Formula & Space group & Theory & net magnetic moment μ [μ_B/atom] \\
\hline
Nb$_2$S$_8$VW & Cmmm, no. 65 & AM05 & 0.11 \\